{"compound": "Mo₂Te₂SeS", "system": "two-dimensional (2D) nanosheet", "method": "SCAN", "mixing energy relative to isostructural Mo₂SeS₃ and Mo₂Te₃Se sheets [meV/atom]": 6.023}
{"compound": "Mo₄TeSe₂S₅", "system": "two-dimensional (2D) nanosheet", "method": "HSE06", "mixing energy relative to isostructural Mo₂SeS₃ and Mo₂Te₃Se sheets [meV/atom]": -0.110}